compound, symmetry, system, functional, remark, result, experiment
cubic Laves phase LuAl2, Fd-3m, -, PW91, -, lowest optical phonon frequency at Γ (imaginary shown as negative) 111.8 1/cm, -
wurtzite InP, -, ε_biax = -2% in the (0001) plane, GGA-PBEsol, -, lowest optical phonon frequency at Γ (imaginary shown as negative) 48.51 1/cm, -
YSc3GaN5, R3m, -, PET-MAD-S 1.6 (machine-learned potential), -, lowest optical phonon frequency at Γ (imaginary shown as negative) 87.07 1/cm, -
orthorhombic LiC, Immm, "ε_biax = +2.4% in the (001) plane, all other strains zero", GGA-PBEsol, -, lowest optical phonon frequency at Γ (imaginary shown as negative) 285.8 1/cm; mean electronic dielectric constant ε_∞ 3.355; direction-averaged n(0) 1.832, -
La2O3, P-3m1, +2.4% biaxial strain in the (10-10) plane, PET-MAD-S 1.6 (machine-learned potential), -, lowest optical phonon frequency at Γ (imaginary shown as negative) 89.71 1/cm, -
ferroelectric orthorhombic ZrO2, -, -, GGA-PBE, -, lowest optical phonon frequency at Γ (imaginary shown as negative) 116.3 1/cm; mean electronic dielectric constant ε_∞ 5.456; direction-averaged n(0) 2.336, "ZrO2 (phase not stated): electronic permittivity 4.8 (refractive index squared), refractive index 2.19"
delta-TiH2, -, "ε = +2.4% along [111], all other strain components zero", DFT-LDA, -, lowest optical phonon frequency at Γ (imaginary shown as negative) 1096 1/cm, -
orthorhombic ordered Mg0.5Zn0.5O, Pmma, ε_biax = -1% in the (100) plane, PBE+D3(BJ), -, lowest optical phonon frequency at Γ (imaginary shown as negative) 72.72 1/cm; mean electronic dielectric constant ε_∞ 3.732, -
GaSe, -, "nanosheet, uniaxial ε = +1.5% along the shortest lattice translation", DFT-LDA, -, lowest optical phonon frequency at Γ (imaginary shown as negative) 50.41 1/cm, -
rhombohedral AgFeOSe, R3m, -, PET-OMat-S (machine-learned potential), -, lowest optical phonon frequency at Γ (imaginary shown as negative) 26.48 1/cm, -
trigonal ordered Ge0.75Si0.25, P3m1, +1.8% [1-100]/[0001] shear strain, GGA-PBEsol, -, lowest optical phonon frequency at Γ (imaginary shown as negative) 56.75 1/cm, -
hcp Mn, -, -, MACE-MPA-0 (machine-learned potential), -, lowest optical phonon frequency at Γ (imaginary shown as negative) 132.3 1/cm, -
tetragonal Ca2ZnN2, I4/mmm, in the Sr2ZnN2 lattice, GGA-PBEsol, -, lowest optical phonon frequency at Γ (imaginary shown as negative) 77.99 1/cm, -
chalcopyrite CuGaSe2, -, ε_biax = +3% in the (001) plane, r2SCAN+D3(BJ), -, lowest optical phonon frequency at Γ (imaginary shown as negative) 62.80 1/cm, -
hexagonal NiB, P63/mmc, ε_biax = +1% in the (0001) plane, PET-OMat-S (machine-learned potential), -, lowest optical phonon frequency at Γ (imaginary shown as negative) 193.8 1/cm, -
tetragonal AuInAs2, P4/mmm, -, GGA-PBEsol, -, lowest optical phonon frequency at Γ (imaginary shown as negative) -78.56 1/cm, -
rhombohedral ordered In0.5Al0.5Sb, R3m, under uniaxial strain of -1% in the [0001] direction, SevenNet-0+D3(BJ) (machine-learned potential), -, lowest optical phonon frequency at Γ (imaginary shown as negative) 45.29 1/cm, -
MgCr2S4, Fd-3m, -, GGA-PBEsol, -, lowest optical phonon frequency at Γ (imaginary shown as negative) 117.1 1/cm, -
LiMgHBr2, P2/m, -, MACE-MPA-0 (machine-learned potential), -, lowest optical phonon frequency at Γ (imaginary shown as negative) -83.69 1/cm, -
VS2, -, "nanosheet, uniaxially strained in-plane by +1.5%, normal to a shortest lattice vector", SevenNet-0 (machine-learned potential), -, lowest optical phonon frequency at Γ (imaginary shown as negative) 83.01 1/cm, -
orthorhombic Ba2ScTaO6, Pmm2, -, MACE-MPA-0 (machine-learned potential), -, lowest optical phonon frequency at Γ (imaginary shown as negative) -90.89 1/cm, -
InGaAl2O6, R3, -, SevenNet-l3i5 (machine-learned potential), -, lowest optical phonon frequency at Γ (imaginary shown as negative) 152.8 1/cm, -
InN, -, ε_biax = +1% in the (0001) plane, GGA-PBEsol, -, lowest optical phonon frequency at Γ (imaginary shown as negative) 85.87 1/cm, -
trigonal PtTe2, P-3m1, -, DFT-LDA, -, lowest optical phonon frequency at Γ (imaginary shown as negative) 104.2 1/cm, -
hexagonal HfSiC2, P63mc, ε_biax = -1.6% in the (0001) plane, GGA-PBEsol, -, lowest optical phonon frequency at Γ (imaginary shown as negative) 32.88 1/cm, -
SrSnO2, P4mm, -, PBEsol+D3(BJ), doubtful: it relaxed to a cell whose proportions differ from the given one's by over 8%, lowest optical phonon frequency at Γ (imaginary shown as negative) 133.8 1/cm, -
Ag2GaAlO4, Pc, -, SevenNet-0 (machine-learned potential), -, lowest optical phonon frequency at Γ (imaginary shown as negative) 38.67 1/cm, -
PbCdSeTe, R3m, -0.8% uniaxial strain along [0001], DFT-LDA, -, lowest optical phonon frequency at Γ (imaginary shown as negative) 62.01 1/cm, -
trigonal BAl3N4, P3m1, -, GGA-PBE, -, lowest optical phonon frequency at Γ (imaginary shown as negative) 161.0 1/cm; mean electronic dielectric constant ε_∞ 4.739, -
trigonal InAl2N3, P3m1, "ε = +3% along [11-20], all other strain components zero", GGA-PBE, -, lowest optical phonon frequency at Γ (imaginary shown as negative) 109.5 1/cm, -
rhombohedral Ir6GeAs, R-3m, -, PET-OMat-S (machine-learned potential), -, lowest optical phonon frequency at Γ (imaginary shown as negative) -35.29 1/cm, -
trigonal GaAlAsSb, P3m1, -, PBE+D3, -, lowest optical phonon frequency at Γ (imaginary shown as negative) 49.73 1/cm, -